Simulation summary

CuHg2GaSe4 in I-42m, (110) surface, ending in half a plane of Hg2Se2 over CuGaSe2 | r²SCAN+rVV10 | surface energy per unit area 0.48 J/m²
(010)-oriented Ca3Pt4Si4 surface in Immm, top layer Ca3Pt4Si4, then Ca3Pt4Si4 | r2SCAN | surface energy per unit area 1.11 J/m²
(010)-oriented Nd2NCl3 surface in Pbcn, top layer 0.5 Cl (out of NCl), then Nd, Cl, NCl0.5 (out of NCl) and Cl | r2SCAN | surface energy per unit area 0.43 J/m²
SnGeO4 in Cmmm, (010) surface, ending in O over SnGeO2 | r2SCAN | surface energy per unit area 1.31 J/m²
(100)-oriented Sr3Ge2N2 surface in P2_1/m, top layer Ge, then Sr | r2SCAN | surface energy per unit area 0.78 J/m²
Sr2PdIrO6 in C2/m, (100) surface, ending in Sr over O | r2SCAN (remark: The ionisation energy lies outside the usual range, so it may be wrong) | surface energy per unit area 1.38 J/m²
(11-22)-oriented Sc5Bi3S surface in P6_3/mcm, top layer Bi, then 2 Sc | r2SCAN | surface energy per unit area 0.76 J/m²
(110)-oriented InSe surface in I4/mmm, top layer InSe, then InSe | r2SCAN | surface energy per unit area 0.24 J/m²
(20-1)-oriented Sr2Ca(BO3)2 surface in C2/m, top layer O, then B | r2SCAN | surface energy per unit area 0.76 J/m²
(110)-oriented GeB3 surface in Imma, top layer B, then 2 B | r2SCAN | surface energy per unit area 1.98 J/m²
(101)-oriented SrCu2(SeO3)2Cl2 surface in P2_1, top layer Cl, then CuCl, SeO and SrO | r2SCAN | surface energy per unit area 0.43 J/m²
(103)-oriented TbZrSb surface in I4/mmm, top layer half a layer of Zr, then Sb | r²SCAN+rVV10 | surface energy per unit area 1.63 J/m²